When CsNa2Bi(10-10) surface in P-3m1 (film thickness 9.7 Å) is calculated with DFT (LDA) (remark: doubtful), the work function φ is 2.10 eV.
When an indium substitutional on gallium (In_{Ga}) (site 4 of 4) in Ga4Al2P3Sb3 in P3m1 (1-in-12 replacement) is calculated with DFT-HSE06, the calculated maximum bandgap in the neighbourhood of the Fermi energy is 0.346 eV and the calculated HOMO-LUMO energy gap ΔEHL is 0.346 eV.